DFT results

* Ta2MoN3 (space group No. 189), neutral antisite tantalum on the molybdenum sublattice (Ta_{Mo}), 36-atom cell: r2SCAN (remark: doubtful: the cells may differ in a second way, such as a distortion that only some of them made, so their differences needn't come from the stated change) D(E) averaged from about 0.4 eV below to about 0.4 eV above E_F 0.284 states/eV per atom
* Cr2MoVN4 (space group P-6m2): HSE06 D(E) averaged from about 0.4 eV below to about 0.4 eV above E_F 0.316 states/eV per atom
* TaMoN (space group No. 129), tin-on-tantalum substitution (Sn_{Ta}), 1 in 8: optB88-vdW D(E) averaged from about 0.4 eV below to about 0.4 eV above E_F 0.323 states/eV per atom
* Au5In6Sb4 (space group P1), neutral In-on-Au antisite (site 4 of 5), 30-atom cell: HSE12s D(E) averaged from about 0.4 eV below to about 0.4 eV above E_F 0.319 states/eV per atom
* Sr3CoIrO6 (space group No. 167), rhodium-on-iridium substitution (Rh_{Ir}), 1 in 4: r2SCAN D(E) averaged from about 0.4 eV below to about 0.4 eV above E_F 0.383 states/eV per atom, spin polarisation in the vicinity of the Fermi level -82.95 %, net spin magnetisation per cell 16 μ_B, largest single-site spin moment (m_max) 2.778 μ_B
* Sc3Si5 (space group P1), neutral H interstitial, 32-atom cell: LDA D(E) averaged from about 0.4 eV below to about 0.4 eV above E_F 0.294 states/eV per atom
* Hf6TiN7 (space group No. 166), zirconium-on-hafnium substitution (Zr_{Hf}) (site 1 of 3), 5.56% Zr: PBEsol D(E) averaged from about 0.4 eV below to about 0.4 eV above E_F 0.322 states/eV per atom
* VMo3 (space group No. 225): rev-vdW-DF2 D(E) averaged from about 0.4 eV below to about 0.4 eV above E_F 0.569 states/eV per atom
* Ca2Ir3Si (space group No. 166), neutral silicon-site vacancy (V_{Si}), 24-atom cell: TASK D(E) averaged from about 0.4 eV below to about 0.4 eV above E_F 0.537 states/eV per atom
* In5Sn2 (space group C2/m): r2SCAN+SOC D(E) averaged from about 0.4 eV below to about 0.4 eV above E_F 0.474 states/eV per atom
* TaNb4Se2S2 (space group C2/m), Br substituting for S, 1 in 6: r2SCAN+SOC D(E) averaged from about 0.4 eV below to about 0.4 eV above E_F 0.504 states/eV per atom
* Mo6PtGa (space group No. 200), neutral antisite gallium on the molybdenum sublattice (Ga_{Mo}), 32-atom cell: r2SCAN D(E) averaged from about 0.4 eV below to about 0.4 eV above E_F 0.670 states/eV per atom
* Mg5RhCu4 (space group No. 123), aluminum-on-magnesium substitution (Al_{Mg}) (site 2 of 3), 1 in 20: PBEsol D(E) averaged from about 0.4 eV below to about 0.4 eV above E_F 0.324 states/eV per atom
* Ca2PtZn3Ga4 (space group No. 115): r2SCAN+SOC (remark: doubtful) D(E) averaged from about 0.4 eV below to about 0.4 eV above E_F 0.365 states/eV per atom
* Mo2Si5C7 (space group No. 160): HISS D(E) averaged from about 0.4 eV below to about 0.4 eV above E_F 0.199 states/eV per atom
* Co3NiAl4 (space group No. 123), neutral aluminum-site vacancy (V_{Al}) (next to 8 Co), 32-atom cell: PBEsol+U D(E) averaged from about 0.4 eV below to about 0.4 eV above E_F 0.366 states/eV per atom, spin polarisation in the vicinity of the Fermi level -20.42 %, largest single-site spin moment (m_max) 1.438 μ_B
* SnGe11 (space group Pm): r2SCAN+SOC D(E) averaged from about 0.4 eV below to about 0.4 eV above E_F 0.035 states/eV per atom
* Ti2PtPdGa2 (space group No. 187), aluminum-on-gallium substitution (Al_{Ga}) (next to 3 Pd, 2 Pt and 6 Ti), 1 in 12: HSE06 D(E) averaged from about 0.4 eV below to about 0.4 eV above E_F 0.455 states/eV per atom
* HfTa2Nb3N6 (space group No. 187), neutral native nitrogen interstitial (N_{i}), 48-atom cell: AM05 D(E) averaged from about 0.4 eV below to about 0.4 eV above E_F 0.226 states/eV per atom
* Mg3Pd4In2 (space group No. 164), tin-on-indium substitution (Sn_{In}), 1 in 8: PBEsol D(E) averaged from about 0.4 eV below to about 0.4 eV above E_F 0.369 states/eV per atom
* Zr2PdSb3 (space group P-4m2), neutral Zr-on-Sb antisite (5-fold site), 24-atom cell: LAK D(E) averaged from about 0.4 eV below to about 0.4 eV above E_F 0.555 states/eV per atom
* B2 VRu (space group No. 221), germanium-on-vanadium substitution (Ge_{V}), 12.5% Ge: mBEEF D(E) averaged from about 0.4 eV below to about 0.4 eV above E_F 1.241 states/eV per atom
* RhCu3Al6 (space group P3m1), In substituting for Al (site 1 of 6), 1 in 18: LDA D(E) averaged from about 0.4 eV below to about 0.4 eV above E_F 0.201 states/eV per atom
* Zr3PtCu2Al3 (space group P31m), neutral Cu vacancy, 27-atom cell: HSE06 D(E) averaged from about 0.4 eV below to about 0.4 eV above E_F 0.459 states/eV per atom
* K3Pt2O4 (space group No. 63), neutral platinum-site vacancy (V_{Pt}) (site 1 of 2), 36-atom cell: PBEsol D(E) averaged from about 0.4 eV below to about 0.4 eV above E_F 0.619 states/eV per atom
* LaZr15Si8 (space group No. 44): rev-vdW-DF2 D(E) averaged from about 0.4 eV below to about 0.4 eV above E_F 0.681 states/eV per atom
* RuRh (space group P-3m1), Pt substituting for Rh (next to 12 Rh), 25% Pt: rSCAN D(E) averaged from about 0.4 eV below to about 0.4 eV above E_F 1.185 states/eV per atom
* Ti3ZnC2 (space group No. 194), neutral titanium-site vacancy (V_{Ti}) (6-fold site), 48-atom cell: HSE06 D(E) averaged from about 0.4 eV below to about 0.4 eV above E_F 0.383 states/eV per atom
* Mn2FePtNi4Pd4 (space group No. 1): PBEsol D(E) averaged from about 0.4 eV below to about 0.4 eV above E_F 0.836 states/eV per atom, spin polarisation in the vicinity of the Fermi level -13.85 %, largest single-site spin moment (m_max) 3.632 μ_B, Mn2FePtNi8–Mn2FePtPd8 mixing energy (Cm endmembers as reference) 38.92 meV per atom
* 4Ha-tantalum diselenide, gallium-on-tantalum substitution (Ga_{Ta}) (site 3 of 3), 1 in 12: BEEF-vdW D(E) averaged from about 0.4 eV below to about 0.4 eV above E_F 0.606 states/eV per atom
* TaNb4VN6 (space group R3), Ti substituting for V, 1 in 4: HSE06 D(E) averaged from about 0.4 eV below to about 0.4 eV above E_F 0.181 states/eV per atom
* TiV5 (space group C2/m), Hf substituting for Ti, 1 in 4: optB86b-vdW D(E) averaged from about 0.4 eV below to about 0.4 eV above E_F 1.602 states/eV per atom